Calculated properties

[DFT-r2SCAN] Pd3Ta in contact with a-HfO2 (remark: a learned potential made the glass; this method failed a lab check: effective work function on HfO₂): effective gate work function φ_m,eff = 4.43 eV